First-principles data

Formula, Space group, Method, Result
sodium gold phosphide Na2AuP, Cmcm, Boltzmann equation in r2SCAN, "coherence fraction κC/(κP + κC) at 300 K from r2SCAN BTE calculations 13.58 %; r2SCAN Boltzmann-transport lattice thermal conductivity anisotropy (highest/lowest direction) at 300 K 1.19; lattice thermal conductivity along the least conductive direction at 300 K (BTE, r2SCAN) 1.18 W/(m K); ⟨Γ/ω⟩ (phonon BTE, r2SCAN, 300 K) 5.67 %; directionally averaged lattice thermal conductivity κL at 300 K from the r2SCAN phonon BTE 1.32 W/(m K)"
cadmium beryllium selenide Cd4BeSe5, I-4, Boltzmann equation in r2SCAN+rVV10, coherence fraction κC/(κP + κC) at 300 K from r2SCAN BTE calculations 2.60 %; lattice thermal conductivity anisotropy κ_max/κ_min at 300 K (dispersion-corrected r2SCAN) 1.24; minimum over directions of the lattice thermal conductivity (LTC) at 300 K using r²SCAN with a dispersion correction 3.33 W/(m K); r2SCAN+vdW average phonon linewidth-to-frequency ratio at 300 K 1.4 %; directionally averaged lattice thermal conductivity κL at 300 K from the r2SCAN phonon BTE 3.87 W/(m K)
BaTe3, P-421m, Boltzmann equation in r2SCAN, coherence fraction κC/(κP + κC) at 300 K from r2SCAN BTE calculations 13.26 %; r2SCAN anisotropy ratio (max/min) of the lattice thermal conductivity κL at 300 K 1.17; lowest directional κL at 300 K (r2SCAN) 0.59 W/(m K); mean fractional phonon linewidth ⟨Γ/ω⟩ at T = 300 K from r²SCAN 3.6 %; directionally averaged lattice thermal conductivity κL at 300 K from the r2SCAN phonon BTE 0.62 W/(m K)
AgZn2InPo4, I-42m, Boltzmann equation in r2SCAN, "coherence fraction κC/(κP + κC) at 300 K from r2SCAN BTE calculations 2.96 %; ⟨Γ/ω⟩ (phonon BTE, r2SCAN, 300 K) 2.26 %"
ZnAlPSe, R3m, Boltzmann equation in r2SCAN, "coherence fraction κC/(κP + κC) at 300 K from r2SCAN BTE calculations 0.00 %; r2SCAN Boltzmann-transport lattice thermal conductivity anisotropy (highest/lowest direction) at 300 K 1.34; lattice thermal conductivity along the least conductive direction at 300 K (BTE, r2SCAN) 20.03 W/(m K); ⟨Γ/ω⟩ (phonon BTE, r2SCAN, 300 K) 0.80 %; r²SCAN-calculated mean κph at 300 K 24.6 W/(m K)"
Mg4SiS6, Cc, Boltzmann equation in r2SCAN, "coherence fraction κC/(κP + κC) at 300 K from r2SCAN BTE calculations 28.17 %; r2SCAN Boltzmann-transport lattice thermal conductivity anisotropy (highest/lowest direction) at 300 K 1.16; lowest directional κL at 300 K (r2SCAN) 1.20 W/(m K); ⟨Γ/ω⟩ (phonon BTE, r2SCAN, 300 K) 3.09 %; directionally averaged lattice thermal conductivity κL at 300 K from the r2SCAN phonon BTE 1.28 W/(m K)"
barium bismuth oxide BaBi2O6, P-31m, Boltzmann equation in r2SCAN, "coherence fraction κC/(κP + κC) at 300 K from r2SCAN BTE calculations 3.36 %; r2SCAN Boltzmann-transport lattice thermal conductivity anisotropy (highest/lowest direction) at 300 K 1.89; lowest directional κL at 300 K (r2SCAN) 2.61 W/(m K); ⟨Γ/ω⟩ (phonon BTE, r2SCAN, 300 K) 1.48 %; directionally averaged lattice thermal conductivity κL at 300 K from the r2SCAN phonon BTE 4.17 W/(m K)"
Cu2BeSiTe4, I-4, Boltzmann equation in r2SCAN+rVV10, "coherence fraction κC/(κP + κC) at 300 K from r2SCAN BTE calculations 0.41 %; r2SCAN Boltzmann-transport lattice thermal conductivity anisotropy (highest/lowest direction) at 300 K 1.04; lattice thermal conductivity along the least conductive direction at 300 K (BTE, r2SCAN) 12.21 W/(m K); r2SCAN+vdW average phonon linewidth-to-frequency ratio at 300 K 0.8 %; directionally averaged lattice thermal conductivity κL at 300 K from the r2SCAN phonon BTE 12.50 W/(m K)"